Calculated properties

When the (101) surface plane of Ti2YS4I in P4/mmm (12.4 Å slab) is calculated with LDA (remark: doubtful: it includes the strain energy of another functional's geometry), the surface energy is 0.5 J/m2. We ran r²SCAN on the (110) surface of Ti3Ge in Cmcm (10.0 Å film) and found that its surface energy is 2.2 J/m2. We ran GGA-PBEsol on the (11-20) surface plane of Ni3PdCo in R3m (3.8 Å slab) and found that its surface energy is 2.4 J/m2. We ran GGA-PBEsol on the (010) surface plane of GaBiSe3 in P21/m (3.9 Å slab) and found that its surface energy is 0.2 J/m2. We ran r²SCAN on the (001) surface of BaTeS3 in Pnma (22.0 Å film) and found that its surface energy is 0.3 J/m2. When the (001) surface plane of ZrS2 in Fd-3m (12.9 Å slab) is calculated with rev-vdW-DF2 (remark: doubtful: it includes the strain energy of another functional's geometry), the surface energy is 0.7 J/m2. We ran SOGGA on the (110) surface plane of CuPt2Co2 in Imm2 (6.4 Å slab) (remark: doubtful: it includes the strain energy of another functional's geometry) and found that its surface energy is 2.1 J/m2. We ran HSE12 on the (010) surface plane of SrPS4 in P-1 (12.7 Å slab) (remark: doubtful: it includes the strain energy of another functional's geometry) and found that its surface energy is 0.2 J/m2. When the (001) surface of CsAuTeSe2 in C2/c (7.3 Å film) is calculated with HSE, the surface energy is 0.1 J/m2. When the (100) surface of La2OSe2 in Cmc21 (4.2 Å film) is calculated with HSE, the surface energy is 0.5 J/m2. We ran HSE on the (110) surface of Pt in I4/mmm (16.6 Å film) (remark: doubtful: it includes the strain energy of another functional's geometry) and found that its surface energy is 1.5 J/m2. In the lab, Pt (phase not stated) shows a mean surface energy of 2.28 J/m² (at melting point). When the (100) surface plane of Al2Ir2La in P4/nmm (8.5 Å slab) is calculated with r²SCAN, the surface energy is 1.6 J/m2.